DFT results

Ba4Si3O10 [Cmce]; r2SCANh; formation energy: -3.06 eV/atom